DFT results

We ran r2SCAN on B2 IrAl (-0.5% biaxial strain in the (001) plane) (remark: doubtful) and found that its density of states within about 0.2 eV of the Fermi level is 0.216 states/eV per atom and its mean Fermi velocity is 4.069 10⁵ m/s.